Calculated properties

Compound; Space group; System; Theory; Result
KSbO3; R-3; (10-11) surface, 13.6 Å film; DFT (PBEsol); surface energy 0.66 J/m²
r-Al2Ti; -; (001)-oriented surface, 12.1 Å film; DFT (PBE); density of states at the Fermi level 0.397 states/eV per atom